InSb (indium antimonide), gadolinium-for-indium substitution / r2SCAN+rVV10 / nearest-neighbour Gd–Sb distance, charge state 0: 2.96 angstrom / Gd displacement from the ideal lattice site, charge state 0: 0.21 angstrom